## cubic cadmium telluride, Sc replacing Cd, charge +1, atom: Te with 1 Sc at 2.81 Å and 3 Cd at 2.90 Å, 2.8 Å from the defect
PBEsol ΔSCF on r²SCAN geometries results
remark: such values missed their lab check, which had only other elements
ΔE_B(Te 3d) relative to the perfect crystal: 0.32 eV